Calculated properties

At the r2SCAN+rVV10 level, the (102) SrCu$_{2}$Ge$_{2}$ surface in I4/mmm shows a workfunction of 3.30 eV.
According to DFT (r2SCAN), the AuCu3BaTe2 (10-3) surface in P21/m has a workfunction of 3.77 eV.
According to DFT (r2SCAN), the (010) surface of RaHg in Cmcm has a workfunction of 2.32 eV.
According to DFT (r2SCAN), the (021) surface of Rh6Sn5Bi in P21/m has a workfunction of 4.40 eV.
According to DFT (r2SCAN), the (100) InPb$_{4}$Bi surface in Amm2 has a workfunction of 3.90 eV.
According to DFT (r2SCAN), the (100) PbPt$_{6}$O$_{8}$ surface in Pm$\bar{3}$ has a workfunction of 4.70 eV.
According to DFT (r2SCAN), the (001) Sc$_{2}$SbO$_{2}$ surface in I4/mmm has a workfunction of 5.69 eV.
At the DFT (r2SCAN) level, the (10$\bar{1}$4) LiWN$_{2}$ surface in P6$_{3}$/mmc shows a workfunction of 4.68 eV.
At the DFT (r2SCAN) level, the (112) surface plane of InBi (indium bismuthide) in P4/mmm shows a workfunction of 4.07 eV.
According to r2SCAN+rVV10, the (10-10) surface of Au2Bi3 in P63/mmc has a workfunction of 4.01 eV.
According to DFT (r2SCAN), the (112) surface of ScGa2Ge in P4/mmm has a workfunction of 4.05 eV.
According to DFT (r2SCAN), the (10$\bar{1}$0) ScWC$_{2}$ surface in P6$_{3}$/mmc has a workfunction of 3.69 eV.
At the DFT (r2SCAN) level, the (311) NaAg$_{2}$ surface in Fd$\bar{3}$m shows a workfunction of 3.47 eV.
According to DFT (r2SCAN), the (100) Pt$_{5}$Zn$_{4}$Ga surface in Pmmm has a workfunction of 4.55 eV.
At the DFT (r2SCAN) level, the (105) CaPt$_{2}$Be$_{2}$ surface in I4/mmm shows a workfunction of 3.34 eV.
At the DFT (r2SCAN) level, the (0001) Li$_{5}$Cu$_{2}$Ge$_{2}$ surface in P$\bar{3}$m1 shows a workfunction of 2.71 eV.
According to DFT (r2SCAN), the (100) Ta$_{3}$NbTc$_{4}$ surface in Im$\bar{3}$m has a workfunction of 3.14 eV.
At the r2SCAN+rVV10 level, the (11$\bar{2}$2) K$_{2}$CuZnSb$_{2}$ surface in P$\bar{6}$m2 shows a workfunction of 3.62 eV.
According to DFT (r2SCAN), the (101) orthorhombic perovskite SrNbO$_{3}$ surface has a workfunction of 2.76 eV.
At the DFT (r2SCAN) level, the (031) surface of HfVMo in Imma shows a workfunction of 3.65 eV.
At the DFT (r2SCAN) level, the (112) ZnSc$_{6}$N$_{4}$ surface in I4/mmm shows a workfunction of 2.83 eV.
According to DFT (r2SCAN), the (10$\bar{1}$2) Y$_{3}$InN$_{2}$ surface in P6$_{3}$/mmc has a workfunction of 2.98 eV.
At the DFT (r2SCAN) level, the (0001) surface of Pt2Ga2Al in P-3m1 shows a workfunction of 4.52 eV.
At the DFT (LDA) level, the (0001) Ω-U$_{2}$Mo surface shows a workfunction of 4.22 eV.